With r2SCAN+D3(BJ), we obtain for an ultrathin sheet of NbPtS2Se2 [Pm, monoclinic] (5L) a DOS within ~0.2 eV of EF of 0.514 states/eV per atom. Calculations on the neutral Ni vacancy in cubic SrNiO3 (periodic cell with 40 atoms) with DFT-HSE06 (remark: doubtful) yield a DOS within ~0.4 eV of EF of 0.253 states/eV per atom, a near-EF spin polarization of 10.72 %, a net spin magnetic moment per cell of 7.373 Bohr magnetons and a highest spin magnetic moment among all atomic sites of 0.997 Bohr magnetons. With MACE-MPA-0 (machine-learned potential), we obtain for Ce2Co3IrB4C2 [C222, orthorhombic] a transverse acoustic velocity vT in polycrystalline form of 2.866 km/s and an elastic Debye temperature θD of 425.9 K. Calculations on Ag6P2Te7S [Pm, monoclinic] with DFT-r2SCAN yield an atomic volume of 29.2 Å³/atom. With DFT-PBEsol, we obtain for the neutral Sb vacancy (site 1 of 2) in Ga7P3As2Sb2 [P1, triclinic] (28-atom supercell, referenced to the pure elements) a defect formation energy of 2.61 eV. With DFT-r2SCAN, we obtain for the (001) surface of SrGeN2 [P21/c] (5.2 Å film) a γ_surf of 1.26 J m⁻². Calculations on Sn2PtS6 [C2/m, monoclinic] with ωB97X yield a calculated bandgap energy of 6.82 eV. With DFT-HSE06, we obtain for the neutral P vacancy (site 1 of 8) in Ga7AlP8 [Cm, monoclinic] (periodic cell with 32 atoms) a calculated widest DOS gap near the Fermi level EF of 0.395 eV and a calculated occupied-unoccupied gap of 0.000 eV. Calculations on Nb5Mo4 [P-3m1, trigonal] with PET-MAD-S 1.6 (machine-learned potential) yield a heat of formation of -0.09 eV/atom. With DFT-r2SCAN, we obtain for the (010) surface plane of CeCoC2 [Cc, monoclinic] (5.2-Å-thick slab) an ionization energy of 3.18 eV. Calculations on Na substituting for Ca in CaInAlF6 [P312, trigonal] (1 out of 6) with DFT-PBEsol yield an energy of substitution of 4.30 eV. With DFT-r2SCAN, we obtain for In4AlP2As3 [Cm, monoclinic] a calculated direct band gap of 0.811 eV. With DFT-r2SCAN, we obtain for the (100) surface plane of Mg3Hf2TiN6 [C2/m, monoclinic] (13.2-Å-thick slab) an electron affinity of 2.77 eV. Calculations on neutral Si on the Al site (8-fold site) in Fe2AlSi [Pm-3m, cubic] (32-atom supercell, referenced to the pure elements) with TM (remark: doubtful: it includes the strain energy of another functional's geometry) yield a defect formation energy of -0.80 eV. With DFT-HSE06, we obtain for the (110) surface plane of RhAuCuZn [F-43m, cubic] (4.3-Å-thick slab) a DOS within ~0.2 eV of EF of 0.324 states/eV per atom. Calculations on the (0001) surface plane of Au2Ga2Sb [P6_3/mmc, hexagonal] (19.2-Å-thick slab) with DFT-HSE06 (remark: doubtful: it includes the strain energy of another functional's geometry) yield a γ_surf of 0.60 J m⁻². Calculations on a neutral H interstitial in Al3P2As [P3m1] (24-atom cell, from the pure elements) with SCAN (remark: doubtful: it includes the strain energy of another functional's geometry) yield a defect formation energy of 2.19 eV. Calculations on neutral Cu on the Ca site (3-fold site) in SrCa2Cu2 [Cc, monoclinic] (30-atom supercell, referenced to the pure elements) with DFT (LDA) (remark: doubtful: it includes the strain energy of another functional's geometry) yield a defect formation energy of 1.62 eV. Calculations on Pb substituting for In (4-fold site) in CaIn5O8 [F-43m, cubic] (1 out of 20) with r2SCAN+SOC (remark: doubtful) yield an energy of substitution of 0.35 eV. With PET-MAD-S 1.6 (machine-learned potential), we obtain for the (110) surface plane of YAuCuIn [F-43m, cubic] (4.8-Å-thick slab) a γ_surf of 1.11 J m⁻². Calculations on a neutral Nb vacancy (site 4 of 4) in Nb7Mo [P4/mmm] (32-atom cell) with DFT-r2SCAN (remark: doubtful: the result may have an error that comes from the set-up or the analysis) yield an average nearest-neighbor outward relaxation at the defect site of -0.018 Å. With PBEsol+DMFT, we obtain for MnAu6Ag2 [C2/m] a calculated bandgap energy of 0.00 eV. Calculations on neutral C at an interstitial site in Ir7Zn [Fm-3m, cubic] (periodic cell with 32 atoms) with DFT-PBEsol (remark: doubtful) yield a DOS within ~0.4 eV of EF of 0.759 states/eV per atom. With DFT-r2SCAN, we obtain for the (100) surface of Cu2AlBS4 [I-4] (10.1 Å film) a γ_surf of 1.20 J m⁻².